Calculated properties

r²SCAN gives Ti substituting for Si (Ti_Si) in linzhiite (FeSi2) (1 of 16 replaced) a density of electronic states g(E) within roughly 0.4 eV on either side of the Fermi level of 0.398 states/eV per atom.